Computed values

According to GGA-PBE, Ba2HfCrO6 in P4/mmm has an enthalpy of formation of -2.81 eV/atom.

At the DFT-LDA level, Ge2BiSbTe5 in R3m shows an enthalpy of formation of -0.13 eV/atom.